compound & symmetry & case & functional & result \\
\hline
WMo$_3$Se$_4$Te$_4$ & #44 & +0.75% biaxial strain in the (010) plane & rVV10 & longest distance from W to its first shell of neighbours 2.773 Å; strain normal to the (010) plane -0.429 % \\
W$_2$GeSi$_3$ & #12 & +0.5% uniaxial strain along [100] & DFT (PBEsol) & longest distance from W to its first shell of neighbours 2.671 Å; mean transverse strain -0.084 % \\
WGeSi & #63 & +2% biaxial strain in the (010) plane & DFT (r2SCAN) & longest distance from W to its first shell of neighbours 2.707 Å; strain normal to the (010) plane -0.708 % \\
WMo$_2$ & #12 & +1% biaxial strain in the (001) plane & DFT (PBEsol) & longest distance from W to its first shell of neighbours 2.749 Å; strain normal to the (001) plane -0.858 % \\
WPtS$_4$ & #10 & at 0.5 GPa & r2SCAN+rVV10 & longest distance from W to its first shell of neighbours 2.426 Å; change in volume -1.340 % \\
Nb2WMoS8 & Pmm2 & +2% biaxial strain in the (010) plane & r2SCAN+D3(BJ) & longest distance from W to its first shell of neighbours 2.435 Å; strain normal to the (010) plane -0.479 % \\
WTe2 & Pmn21 & +1% uniaxial strain along [010] & r2SCAN+D3(BJ) & longest distance from W to its first shell of neighbours 2.859 Å; mean transverse strain -0.290 % \\
WMo$_3$S$_5$Se$_3$ & #8 & +2.4% biaxial strain in the (100) plane & PBE+D3(BJ) & longest distance from W to its first shell of neighbours 2.548 Å; strain normal to the (100) plane -0.831 % \\
WMo2N3 & C2/m & +2.4% uniaxial strain along [001] & DFT (PBEsol) & longest distance from W to its first shell of neighbours 2.174 Å; mean transverse strain -0.631 % \\
Ta$_3$W$_2$C$_5$ & #71 & +0.5% biaxial strain in the (001) plane & DFT (PBE) & longest distance from W to its first shell of neighbours 2.235 Å; strain normal to the (001) plane -0.360 % \\
W$_2$MoReS$_8$ & #44 & -1.2% uniaxial strain along [100] & PBE+D3(BJ) & longest distance from W to its first shell of neighbours 2.413 Å; mean transverse strain 0.266 % \\
TiW & #65 & - & DFT (PBE) & longest distance from W to its first shell of neighbours 2.771 Å \\
WCrGe$_2$Si$_2$ & #38 & -2% biaxial strain in the (100) plane & DFT (PBE) & longest distance from W to its first shell of neighbours 2.665 Å; strain normal to the (100) plane 0.741 % \\
HfWTi$_2$O$_8$ & #6 & -1.5% uniaxial strain along [100] & DFT (r2SCAN) & longest distance from W to its first shell of neighbours 2.039 Å; mean transverse strain 0.575 % \\
WMo$_3$S$_8$ & #44 & -2.25% biaxial strain in the (010) plane & PBE+D3(BJ) & longest distance from W to its first shell of neighbours 2.391 Å; strain normal to the (010) plane 0.770 % \\
Al$_2$WMo & #12 & +1% biaxial strain in the (001) plane & DFT (r2SCAN) & longest distance from W to its first shell of neighbours 3.255 Å; strain normal to the (001) plane -0.612 % \\
WMoN2 & Pmm2 & +0.75% uniaxial strain along [100] & DFT (r2SCAN) & longest distance from W to its first shell of neighbours 2.195 Å; mean transverse strain -0.179 % \\
Nb$_2$WMo & #25 & at 8 GPa & DFT (PBE) & longest distance from W to its first shell of neighbours 2.791 Å; change in volume -3.284 % \\
WMo$_3$N$_2$ & #44 & +1.5% biaxial strain in the (001) plane & DFT (PBEsol) & longest distance from W to its first shell of neighbours 2.130 Å; strain normal to the (001) plane -2.412 % \\
WMo2Si6 & C222 & +0.75% biaxial strain in the (010) plane & DFT (PBEsol) & longest distance from W to its first shell of neighbours 2.649 Å; strain normal to the (010) plane -0.351 % \\
WSi$_3$O$_8$ & #5 & -2% uniaxial strain along [001] & DFT (PBEsol) & longest distance from W to its first shell of neighbours 1.872 Å; mean transverse strain 0.091 % \\
WReS$_4$ & #8 & +1.5% biaxial strain in the (100) plane & r2SCAN+D3(BJ) & longest distance from W to its first shell of neighbours 2.447 Å; strain normal to the (100) plane -1.114 % \\
Nb$_2$W$_2$Mo & #8 & +3% biaxial strain in the (001) plane & DFT (r2SCAN) & longest distance from W to its first shell of neighbours 2.863 Å; strain normal to the (001) plane -2.677 % \\
W3Mo5 & C2 & -2.4% biaxial strain in the (001) plane & DFT (r2SCAN) & longest distance from W to its first shell of neighbours 2.797 Å; strain normal to the (001) plane 2.216 % \\